First-principles data

When the reaction Hhfac → C5HF6O2* + H* (by C-H scission; Hhfac = hexafluoroacetylacetone (enol)) on bare Cu(111) (0.88 nm² cell) is calculated with r²SCAN+rVV10, the partial charge of the reacting Cu atom at the transition state from Bader analysis is 0.16 e, the partial charge of the reacting C atom at the transition state from Bader analysis is -0.20 e and the partial charge of the reacting H atom at the transition state from Bader analysis is -0.09 e.